- Ca2ZnSnO5 (space group Cmc21): r2SCAN meta-GGA highest polar longitudinal frequency 694 cm-1
- Sr3HoRhO6 (space group R-3c): r2SCAN meta-GGA highest polar longitudinal frequency 602 cm-1
- alpha-cristobalite aluminum phosphate: r2SCAN meta-GGA highest polar longitudinal frequency 1259 cm-1
- rhombohedral RhFeCa$_3$O$_6$ (space group R$\bar{3}$c): r2SCAN+U and HSE06 highest polar longitudinal frequency 685 cm-1
- monoclinic RbC$_3$O$_3$ (rubidium rhodizonate) (space group C2/m): r2SCAN meta-GGA highest polar longitudinal frequency 1628 cm-1
- monoclinic CuLaTeS (space group P2$_1$/c): r2SCAN meta-GGA highest polar longitudinal frequency 291 cm-1
- TbCl2F (space group C2/c): r2SCAN meta-GGA highest polar longitudinal frequency 524 cm-1
- rhombohedral IrSrF$_6$ (space group R$\bar{3}$): r2SCAN and HSE06 highest polar longitudinal frequency 635 cm-1
- orthorhombic Ba$_2$GeS$_3$F$_2$ (space group Pnma): r2SCAN meta-GGA highest polar longitudinal frequency 466 cm-1
- orthorhombic Ag$_2$CaSiS$_4$ (space group I222): r2SCAN meta-GGA highest polar longitudinal frequency 534 cm-1
- monoclinic SiTe (silicon monotelluride) (space group Cm): r2SCAN and r2SCAN+rVV10 highest polar longitudinal frequency 491 cm-1
- orthorhombic Mn$_2$Na$_4$O$_5$ (space group Fddd): r2SCAN+U and HSE06 highest polar longitudinal frequency 678 cm-1
- KInGe2O6 (space group C2/c): r2SCAN meta-GGA highest polar longitudinal frequency 903 cm-1
- tetragonal CoAsO$_4$ (space group I4$_1$md): r2SCAN+U highest polar longitudinal frequency 846 cm-1
- triclinic Mo$_2$Si$_4$O$_{23}$P$_4$ (space group P$\bar{1}$): r2SCAN+U and HSE06 highest polar longitudinal frequency 1289 cm-1
- triclinic SnAg$_2$SrSeS$_3$ (space group P1): r2SCAN and r2SCAN+rVV10 highest polar longitudinal frequency 370 cm-1